Computed values

| compound | symmetry | functional | result | lab value |
|---|---|---|---|---|
| Fe8 Ge3 Mn4 Si1 | C2/m, monoclinic | DFT-r2SCAN | volumetric mass density 8.16 g cm⁻³; energy relative to the most stable decomposition products 143 meV/atom; electronic density of states at the Fermi level N(E_F) 0.33 per eV per atom | - |
| N2 Tc1 Ti1 | Pmmn, orthorhombic | DFT-r2SCAN | volumetric mass density 7.57 g cm⁻³; energy relative to the most stable decomposition products 233 meV/atom; atomisation energy per atom 5.97 eV atom⁻¹; electronic density of states at the Fermi level N(E_F) 0.57 per eV per atom | - |
| Y6Cu2Ag | Immm | DFT-r2SCAN | volumetric mass density 5.48 g cm⁻³; energy relative to the most stable decomposition products 28 meV/atom; atomisation energy per atom 4.08 eV atom⁻¹; electronic density of states at the Fermi level N(E_F) 1.00 per eV per atom | - |
| Te3 Th1 Tl2 | C2/m, monoclinic | DFT-r2SCAN | volumetric mass density 7.45 g cm⁻³; energy relative to the most stable decomposition products -39 meV/atom; atomisation energy per atom 3.78 eV atom⁻¹ | - |
| Al2 Ca3 Ge3 O12 | Ia-3d, cubic | DFT-r2SCAN | volumetric mass density 4.36 g cm⁻³; energy relative to the most stable decomposition products -53 meV/atom; atomisation energy per atom 5.74 eV atom⁻¹ | density 4.37 g/cm³ (garnet, powder, buoyancy in n-octane) |
| Cu4 K1 O12 P3 | P-1, triclinic | DFT-r2SCAN | volumetric mass density 4.04 g cm⁻³; energy relative to the most stable decomposition products 2 meV/atom; atomisation energy per atom 4.82 eV atom⁻¹ | - |
| CaSe | F-43m | r2SCAN+rVV10 | volumetric mass density 2.84 g cm⁻³; atomisation energy per atom 4.45 eV atom⁻¹ | CaSe (Fm-3m): density 3.8 g/cm³, cohesive energy 185 kcal/mol (six-coordinate structure) |
| B1 O36 Pt17 | P-3m1, trigonal | optB86b-vdW | volumetric mass density 10.36 g cm⁻³; energy relative to the most stable decomposition products 126 meV/atom; electronic density of states at the Fermi level N(E_F) 0.27 per eV per atom | - |
| Ag2 In1 Sn1 Y2 | P3m1, trigonal | r2SCAN+rVV10 | volumetric mass density 7.37 g cm⁻³; energy relative to the most stable decomposition products 23 meV/atom; atomisation energy per atom 4.10 eV atom⁻¹; electronic density of states at the Fermi level N(E_F) 0.43 per eV per atom | - |
| NbCo2B4 | Immm | DFT-r2SCAN | volumetric mass density 7.19 g cm⁻³; energy relative to the most stable decomposition products 10 meV/atom; atomisation energy per atom 6.29 eV atom⁻¹; electronic density of states at the Fermi level N(E_F) 0.24 per eV per atom | - |
| LaMnSbO | P4/nmm | r2SCAN+rVV10 | volumetric mass density 6.47 g cm⁻³; energy relative to the most stable decomposition products -103 meV/atom; atomisation energy per atom 5.38 eV atom⁻¹ | - |
| Fe48 Mg1 Sn15 | Fmm2, orthorhombic | DFT-r2SCAN | volumetric mass density 8.24 g cm⁻³; energy relative to the most stable decomposition products 74 meV/atom; atomisation energy per atom 4.22 eV atom⁻¹; electronic density of states at the Fermi level N(E_F) 0.46 per eV per atom | - |